BaCl2 (space group P-62m), (10-10) surface, 20.8 Å film / DFT-PBE / ionization potential 6.83 eV
thortveitite-type In2Si2O7(110) surface, film 15.7 angstroms in thickness / DFT-PBE / surface energy γ 0.78 J/m^2